Computed values

| compound | space group | system | theory | remark | result |
|---|---|---|---|---|---|
| NbAl7 | P2/m, no. 10 | - | PBEsol | - | intrinsic resistivity at 300 K 17.7 micro-ohm cm |
| Au2Al2S2TeSe | P1, no. 1 | - | TASK | - | electron band mass 0.54 m0 |
| ZrAlC2 | P4/mmm, no. 123 | - | PBEsol | - | compression modulus 199 GPa |
| RbSiH2 | C2, no. 5 | +2% biaxial strain in the (100) plane | r²SCAN | - | cell volume per atom 24.8 Å³ per atom |
| MgSc2Au | P4/mmm, no. 123 | - | PBEsol | - | enthalpy of formation -0.45 eV atom⁻¹ |
| Bi2ZrO5 | Cmc2_1, no. 36 | - | r²SCAN | - | lattice parameter a 16.85 Å; unit-cell edge length b 5.643 Å; unit-cell parameter c 5.615 Å; mass density 7.332 g/cm³; mean nearest-neighbour (NN) spacing 2.043 Å |
| Li2AuSi | F-43m, no. 216 | on the lattice of Li2AuGe | r²SCAN | - | intrinsic resistivity at 300 K 15.1 micro-ohm cm |
| GeCu | P6_3/mmc, no. 194 | - | HSE06 | doubtful | average Fermi velocity 12.56 10⁵ m/s |